[transition-state theory on HSE06-D3(BJ)//r2SCAN+rVV10] amorphous SiO2 surface with an OH density of 4.1 nm⁻², reaction O-H* + WF6 → O-WF5* + HF at a full inhibitor layer of acetic acid (bound by AcOH + OH* → C2H3O2* + H2O; 3.4 per nm²), less one molecule per cell,, lateral cell area 1.45 nm², under 10 Pa of gas (remark: not checked against measurements; one patch of a glass that a learned potential made; the slab has a lower form; with estimated vibrations): log10 of the net rate per site in s⁻¹ at 250 °C, for this reaction in the absence of competing ones = -5.1, log10 of the net rate per site in s⁻¹ at 400 °C, for this reaction in the absence of competing ones = -4.0, log10 of the net rate per site in s⁻¹ at 550 °C, for this reaction in the absence of competing ones = -3.2